When the TiN (100)/monolayer MoS2 contact is calculated with r2SCAN+rVV10 with HSE06 band edges (remark: this method failed a lab check: a barrier's change between two contacts, against spectra), the n-type barrier height is 0.134 eV and the p-type barrier height is 1.94 eV.